Task: estimate the AM05 result for HLuOSe (space group P2_1/m, No. 11).
Answer: calculated energy gap 2.14 eV

Task: estimate the PBEsol result for Ca2CoPtN (space group P4/mmm).
Answer: N(E) within ~0.4 eV of E_F 0.548 states/eV per atom

Q: What does r2SCAN+rVV10 give for the (010) surface of FeAsSe (space group P21/c) (11.6 Å film)?
A: The electron affinity (EA) is 4.74 eV.

Q: What does r²SCAN give for As2BaCdSr(100) (space group Cmc2_1, No. 36) (9.0 Å thick layer)?
A: The IP is 3.71 eV.

Q: What does HSE06 give for W substituting for Ta in Ta4CuTe4Se4 (space group I-4m2) (1 in 8)?
A: The substitution energy E_sub is 0.63 eV.

Task: estimate the HSE06 result for RhSb2Sr6(10-10) (space group P-62m, No. 189) (15.0 Å thick layer) (remark: doubtful: it includes the strain energy of another functional's geometry).
Answer: γ_surf 0.37 J/m²

Task: estimate the PBEsol result for Ca4MgSTe4 (space group Immm, No. 71).
Answer: directional harmonic mean hole mass ⟨1/m_h*⟩⁻¹ 0.573 mₑ, arithmetic mean of the Voigt and Reuss shear moduli 27.48 GPa, isotropic Young's modulus in the Voigt–Reuss–Hill (VRH) scheme 68.38 GPa, Γ-point frequency of the computational cell's topmost phonon branch 265.8 cm⁻¹, ν (Hill average) 0.244 and longitudinal sound velocity v_l (polycrystalline) 4.381 km s⁻¹

Q: What does PBEsol give for La3PtRh2Sn3 (space group P-62m, No. 189)?
A: The elastic stiffness coefficient c33 is 169.1 GPa, the elastic stiffness coefficient c44 is 52.57 GPa, the ν (Hill average) is 0.319, the longitudinal sound velocity v_l (polycrystalline) is 4.143 km s⁻¹, the polycrystalline shear wave velocity is 2.136 km s⁻¹ and the Debye characteristic temperature from elastic data is 252.1 K.